Simulation summary

| crystal | system | functional | remark | common logarithm of the forward reaction rate coefficient (per second, from the adsorbed state) at 250 °C |
|---|---|---|---|---|
| a-Si₃N₄ with 4.3 NH₂/nm² and 4.3 NH/nm² | reaction N-H* + HfCp(NMe2)3 → N-Hf(C5H5)(NMe2)2* + HNMe2 (HfCp(NMe2)3 = (cyclopentadienyl)tris(dimethylamido)hafnium) at a full inhibitor layer of acetylacetone (enol) (bound by Hacac + NH2* → C5H7O2* + NH3; 3.4 per nm²), 1.16 nm² supercell, gas pressure 10 Pa | transition-state theory on rev-vdW-DF2//r²SCAN+rVV10 | not checked against measurements; from a constrained structure, not a true saddle; its edge-sharing tetrahedra may be unusually reactive; one patch of a glass that a learned potential made; the slab has a lower form; with estimated vibrations | -63.2 |
| amorphous HfO₂ surface with an OH density of 6.7 nm⁻² | reaction APTES → Si(OEt)2(C3H8N)* + OEt* (with further changes of bonds; APTES = (3-aminopropyl)triethoxysilane), 1.19 nm² supercell, gas pressure 10 Pa | transition-state theory on HSE06-D3(BJ)//r²SCAN+rVV10 | r2SCAN+rVV10 missed its lab check on sticking probabilities; a lower path may exist; one patch of a glass that a learned potential made | 1.2 |